DFT results

[HSE06@PBE] trigonal ordered Ga0.5Al0.5N (No. 156), (11-20)-oriented surface, 6.3 Å thin film: CBM depth below vacuum = 3.20 eV